Simulation summary

DFT-r2SCAN gives Sm₈RhPd₇Sb₁₆ [I4̄m2, no. 119] a formation energy from the elements of -0.92 eV atom⁻¹.

r2SCAN+rVV10, against HSE06's band edges gives As on the Se site in NbSeF₉ [R3, no. 146] a deepest defect level measured from the nearest band edge of 3.17 eV, a donor depth below Ec of 3.17 eV, an acceptor charge transition level referenced to the VBM of 3.88 eV, a classical capture barrier of 0.26 eV and an acceptor-related photoluminescence band maximum ħω_max of 1.49 eV.

DFT-r2SCAN gives the (012) TiTaSi surface [Fddd, no. 70] a surface energy of 2.53 J/m2.

DFT-r2SCAN gives YZr2Ga [Cmcm] a density of 5.98 g/cm^3, an E_hull (compound itself excluded from the hull) of 44 meV per atom, an energy of cohesion of 4.95 eV atom⁻¹ and a DOS at the Fermi level of 0.95 per eV per atom.